The (S<sub>O</sub>–Nb<sub>Hf</sub>) defect complex in monoclinic hafnium(IV) oxide (P2<sub>1</sub>/c) (global-minimum configuration found for each charge state) was studied in DFT-HSE06 (remark: the supercell may bias an open shell's anisotropy; not checked against measurements), where its formation energy change ΔE<sub>form</sub> at the VBM for defect charge -1 and a -1.5% hydrostatic change in cell volume equals 93 meV, its formation energy change ΔE<sub>form</sub> at the VBM for defect charge -1 and a +1.5% hydrostatic change in cell volume equals -100 meV, its E<sub>form</sub>(ε<sub>biax</sub> = -2%) − E<sub>form</sub>(ε<sub>biax</sub> = 0), (001) plane, q = -1, E<sub>F</sub> = E<sub>V</sub> equals 670 meV, its E<sub>form</sub>(ε<sub>biax</sub> = +2%) − E<sub>form</sub>(ε<sub>biax</sub> = 0), (001) plane, q = -1, E<sub>F</sub> = E<sub>V</sub> equals -590 meV, its formation energy relative to the unstrained crystal at -1% strain under [100] uniaxial stress, charge -1, Fermi energy at the valence band edge equals 62 meV and its formation energy relative to the unstrained crystal at +1% strain under [100] uniaxial stress, charge -1, Fermi energy at the valence band edge equals -68 meV. Cl on C's site next to P on Si's site in 4H-SiC (P63mc) (in its lowest form at each charge) was studied in DFT-HSE06 (remark: not checked against measurements), where its formation energy change ΔE<sub>form</sub> at the VBM for defect charge +2 and a -1.5% hydrostatic change in cell volume equals 227 meV, its formation energy change ΔE<sub>form</sub> at the VBM for defect charge +2 and a +1.5% hydrostatic change in cell volume equals -225 meV, its E<sub>form</sub>(ε<sub>biax</sub> = -2%) − E<sub>form</sub>(ε<sub>biax</sub> = 0), (001) plane, q = +2, E<sub>F</sub> = E<sub>V</sub> equals 735 meV, its E<sub>form</sub>(ε<sub>biax</sub> = +2%) − E<sub>form</sub>(ε<sub>biax</sub> = 0), (001) plane, q = +2, E<sub>F</sub> = E<sub>V</sub> equals -427 meV, its ΔE<sub>form</sub> (-1% strain, uniaxial stress ∥ [100], q = +2, E<sub>F</sub> at VBM, most stable orientation) equals 207 meV and its ΔE<sub>form</sub> (+1% strain, uniaxial stress ∥ [100], q = +2, E<sub>F</sub> at VBM, most stable orientation) equals -71 meV. Within DFT-HSE06, the (Ge<sub>Zr</sub>–Cl<sub>O</sub>) defect complex in m-zirconium(IV) oxide (global-minimum configuration found for each charge state) (remark: not checked against measurements) is found to have a formation energy change ΔE<sub>form</sub> at the VBM for defect charge +1 and a -1.5% hydrostatic change in cell volume of 114 meV, a formation energy change ΔE<sub>form</sub> at the VBM for defect charge +1 and a +1.5% hydrostatic change in cell volume of -148 meV, an E<sub>form</sub>(ε<sub>biax</sub> = +2%) − E<sub>form</sub>(ε<sub>biax</sub> = 0), (001) plane, q = +1, E<sub>F</sub> = E<sub>V</sub> of 7 meV, a formation energy relative to the unstrained crystal at -1% strain under [100] uniaxial stress, charge +1, Fermi energy at the valence band edge of -11 meV and a formation energy relative to the unstrained crystal at +1% strain under [100] uniaxial stress, charge +1, Fermi energy at the valence band edge of 9 meV. Au on Si's site in α-quartz SiO2 (P3221) (in its lowest form at each charge) was studied in DFT-HSE06 (remark: depends on the cell's size; not checked against measurements), where its formation energy change ΔE<sub>form</sub> at the VBM for defect charge -1 and a -1.5% hydrostatic change in cell volume equals 128 meV, its formation energy change ΔE<sub>form</sub> at the VBM for defect charge -1 and a +1.5% hydrostatic change in cell volume equals -112 meV, its E<sub>form</sub>(ε<sub>biax</sub> = +2%) − E<sub>form</sub>(ε<sub>biax</sub> = 0), (001) plane, q = -1, E<sub>F</sub> = E<sub>V</sub> equals -153 meV, its ΔE<sub>form</sub> (-1% strain, uniaxial stress ∥ [100], q = -1, E<sub>F</sub> at VBM, most stable orientation) equals -13 meV and its ΔE<sub>form</sub> (+1% strain, uniaxial stress ∥ [100], q = -1, E<sub>F</sub> at VBM, most stable orientation) equals -100 meV. B on C's site next to S on C's site in C (Fd-3m) (in its lowest form at each charge) was studied in DFT-HSE06, where its hydrostatic strain-induced shift in formation energy for charge state q = 0 at ΔV/V = -1.5% equals 416 meV, its hydrostatic strain-induced shift in formation energy for charge state q = 0 at ΔV/V = +1.5% equals -408 meV, its change in defect formation energy at -2% biaxial strain in the (001) plane, most favorable orientation, charge state 0 equals 837 meV, its change in defect formation energy at +2% biaxial strain in the (001) plane, most favorable orientation, charge state 0 equals -1237 meV, its change in defect formation energy at -1% strain under uniaxial stress along [110] for charge state 0, most favorable orientation equals 196 meV and its change in defect formation energy at +1% strain under uniaxial stress along [110] for charge state 0, most favorable orientation equals -418 meV. Within DFT-HSE06, In on Si's site next to Pt on Si's site in diamond cubic Si (Fd-3m) (in its lowest form at each charge) is found to have a formation energy change ΔE<sub>form</sub> at the VBM for defect charge +1 and a -1.5% hydrostatic change in cell volume of 96 meV, a formation energy change ΔE<sub>form</sub> at the VBM for defect charge +1 and a +1.5% hydrostatic change in cell volume of -94 meV, a formation energy relative to the unstrained crystal at -2% biaxial strain in the (001) plane, most stable orientation, defect charge +1, Fermi energy at the valence band edge of 226 meV, a formation energy relative to the unstrained crystal at +2% biaxial strain in the (001) plane, most stable orientation, defect charge +1, Fermi energy at the valence band edge of -16 meV, a ΔE<sub>form</sub> (-1% strain, uniaxial stress ∥ [110], q = +1, E<sub>F</sub> at VBM, most stable orientation) of 99 meV and a ΔE<sub>form</sub> (+1% strain, uniaxial stress ∥ [110], q = +1, E<sub>F</sub> at VBM, most stable orientation) of -9 meV. The (S<sub>N</sub>–Ca<sub>Ga</sub>) defect complex in wurtzite gallium mononitride (P6<sub>3</sub>mc) (global-minimum configuration found for each charge state) was studied in DFT-HSE06 (remark: not checked against measurements), where its formation energy change ΔE<sub>form</sub> at the VBM for defect charge +1 and a -1.5% hydrostatic change in cell volume equals 427 meV, its formation energy change ΔE<sub>form</sub> at the VBM for defect charge +1 and a +1.5% hydrostatic change in cell volume equals -418 meV, its E<sub>form</sub>(ε<sub>biax</sub> = -2%) − E<sub>form</sub>(ε<sub>biax</sub> = 0), (001) plane, q = +1, E<sub>F</sub> = E<sub>V</sub> equals 1092 meV, its E<sub>form</sub>(ε<sub>biax</sub> = +2%) − E<sub>form</sub>(ε<sub>biax</sub> = 0), (001) plane, q = +1, E<sub>F</sub> = E<sub>V</sub> equals -940 meV, its ΔE<sub>form</sub> (-1% strain, uniaxial stress ∥ [100], q = +1, E<sub>F</sub> at VBM, most stable orientation) equals 214 meV and its ΔE<sub>form</sub> (+1% strain, uniaxial stress ∥ [100], q = +1, E<sub>F</sub> at VBM, most stable orientation) equals -155 meV. S on N's site next to interstitial N in wurtzite AlN (P63mc) (in its lowest form at each charge) was studied in DFT-HSE06 (remark: not checked against measurements), where its hydrostatic strain-induced shift in formation energy for charge state q = 0 at ΔV/V = -1.5% equals 374 meV, its hydrostatic strain-induced shift in formation energy for charge state q = 0 at ΔV/V = +1.5% equals -366 meV, its change in defect formation energy at +2% biaxial strain in the (001) plane for charge state 0 equals -842 meV, its change in defect formation energy at -1% strain under uniaxial stress along [100] for charge state 0, most favorable orientation equals 74 meV and its change in defect formation energy at +1% strain under uniaxial stress along [100] for charge state 0, most favorable orientation equals -184 meV. Within DFT-HSE06, Hf on Si's site next to Si on N's site in beta-Si3N4 (P63/m) (in its lowest form at each charge) (remark: the supercell may bias an open shell's anisotropy; not checked against measurements) is found to have a formation energy change ΔE<sub>form</sub> at the VBM for defect charge -2 and a -1.5% hydrostatic change in cell volume of 343 meV, a formation energy change ΔE<sub>form</sub> at the VBM for defect charge -2 and a +1.5% hydrostatic change in cell volume of -349 meV, an E<sub>form</sub>(ε<sub>biax</sub> = -2%) − E<sub>form</sub>(ε<sub>biax</sub> = 0), (001) plane, q = -2, E<sub>F</sub> = E<sub>V</sub> of 713 meV, an E<sub>form</sub>(ε<sub>biax</sub> = +2%) − E<sub>form</sub>(ε<sub>biax</sub> = 0), (001) plane, q = -2, E<sub>F</sub> = E<sub>V</sub> of -810 meV, a ΔE<sub>form</sub> (-1% strain, uniaxial stress ∥ [100], q = -2, E<sub>F</sub> at VBM, most stable orientation) of -40 meV and a ΔE<sub>form</sub> (+1% strain, uniaxial stress ∥ [100], q = -2, E<sub>F</sub> at VBM, most stable orientation) of -201 meV. The (Si<sub>Al</sub>–Si<sub>Al</sub>) defect complex in theta-aluminum(III) oxide (global-minimum configuration found for each charge state) was studied in DFT-HSE06 (remark: not checked against measurements), where its hydrostatic strain-induced shift in formation energy for charge state q = 0 at ΔV/V = -1.5% equals -34 meV, its hydrostatic strain-induced shift in formation energy for charge state q = 0 at ΔV/V = +1.5% equals 34 meV, its change in defect formation energy at -2% biaxial strain in the (001) plane for charge state 0 equals -168 meV, its change in defect formation energy at +2% biaxial strain in the (001) plane for charge state 0 equals 161 meV, its formation energy relative to the unstrained crystal at -1% strain under [100] uniaxial stress, defect charge 0 equals 79 meV and its formation energy relative to the unstrained crystal at +1% strain under [100] uniaxial stress, defect charge 0 equals -77 meV. Mo on Nb's site in Nb (Im-3m) was studied in DFT-PBEsol (remark: this method makes the host too soft in shear; a doubtful electronic state; this method missed its lab check), where its ΔE<sub>f</sub> at a hydrostatic volume change ΔV/V<sub>0</sub> = -1.5% equals -44 meV, its ΔE<sub>f</sub> at a hydrostatic volume change ΔV/V<sub>0</sub> = +1.5% equals 44 meV, its ΔE<sub>f</sub> at -2% biaxial strain in the (110) plane equals -26 meV, its ΔE<sub>f</sub> at +2% biaxial strain in the (110) plane equals 31 meV, its ΔE<sub>f</sub> at -1% strain under uniaxial stress along [100] equals -9 meV and its ΔE<sub>f</sub> at +1% strain under uniaxial stress along [100] equals 9 meV.